Simulation summary

According to r2SCAN meta-GGA, Zn substituting for Si (next to 1 Co, 3 Ni and 3 Pt) in CoPt2NiSi2 in R3m (12.5% Zn) has a lattice constant a of 3.834 Å, a lattice constant c of 19.42 Å, a mean distance from the doped site to its 7 nearest neighbours of 2.444 Å and a change in volume per atom of 0.451 %.

At the PBE+D3(BJ) level, bismuth on the tellurium site (next to 3 Zr) in SnZrTe4 in P-3m1, trigonal (doped with 25% bismuth) shows a lattice constant a of 3.966 Å, a lattice constant c of 12.96 Å, a mean distance from the doped site to its 3 nearest neighbours of 3.090 Å and a change in volume per atom of -1.574 %.